C54 titanium disilicide [No. 70], temperature: 1600
functional: PET-MAD
difference between the highest and lowest coefficients of linear thermal expansion along the lattice axes over 300–1600 K, from molecular dynamics with a universal machine-learning interatomic potential: 2.6 ppm/°C

ScHf3N4 [No. 221], temperature: 1600
functional: PET-MAD
difference between the highest and lowest coefficients of linear thermal expansion along the lattice axes over 300–1600 K, from molecular dynamics with a universal machine-learning interatomic potential: 0.0 ppm/°C